- Cu6 S4 Se4 Sn1 W1 [Imm2, #44], +0.8% biaxial strain in the (010) plane: GGA-PBEsol lowest optical phonon at the zone centre (negative if imaginary) 47.34 cm⁻¹
- half-Heusler TiIrAs [F-43m]: GGA-PBEsol (remark: doubtful) mean electron effective mass 0.25 m_e
- Mg₂CdSn₂Te₅ (magnesium cadmium tin telluride) [R3m, #160]: r²SCAN (remark: without LO-TO splitting) highest zone-center phonon frequency 256 cm-1
- ZnHg4SSe4 [Imm2]: HSE computed band gap 0.2 eV
- intermetallic Nb₂Mo₄RuPt [Pmmm, #47]: HSE computed band gap 0.0 eV
- RuPtNi₂Ge₂ (ruthenium platinum nickel germanide) [P4mm, #99]: HSE12s net magnetic moment 0.3 μB/atom
- intermetallic AuPd₂Sn [P3m1, #156]: PET-OMat-S (machine-learned potential) bulk modulus 94 GPa
- WMoPtAl [F-43m]: GGA-PBEsol (remark: without LO-TO splitting) highest zone-center phonon frequency 295 cm-1
- ZnHg7SSe7 [P3m1]: PET-MAD-S 1.6+D3(BJ) (machine-learned potential) formation energy -0.3 eV/atom
- As1 P1 Rh3 [I2₁2₁2₁, #24]: PET-MAD-S 1.6 (machine-learned potential) shear modulus (Hill average) 35.41 GPa, Young's modulus (Hill average) 100.1 GPa, highest zone-centre vibration of the computed cell 406.1 cm⁻¹, Poisson's ratio (Hill average) 0.413, longitudinal speed of sound in a polycrystal 5.062 km/s, transverse speed of sound in a polycrystal 1.944 km/s
- Cu2 Mg1 Se2 Si1 Te2 [Fmm2, #42]: r²SCAN volume 25 Å³/atom
- InGa₂Al₃Sb₆ (indium gallium aluminum antimonide) [P3m1, #156], -1% biaxial strain in the (11-20) plane: r²SCAN strain normal to the (11-20) plane 0.617 %
- NbRu3 [Pmm2]: r²SCAN volume 15 Å³/atom
- Hf2 Se1 Te1 [Pc, #7]: DFT-LDA formation energy -0.9 eV/atom
- Al2 B1 N2 P1 [Imm2, #44]: MVS mean electron effective mass 0.33 m_e
- Rb3Cl2Br [P-3m1]: DFT-LDA mean electron effective mass 0.37 m_e